Simulation summary

We ran WC on the (010) facet of ZnHg₃Se₂Te₂ (Cm) (6.6-Å-thick slab) and found that its ionization potential is 5.1 eV.

When a two-dimensional crystal of cadmium chloride (R-3m) (3 layers thick) is calculated with r2SCAN+rVV10, the ionization potential is 8.3 eV.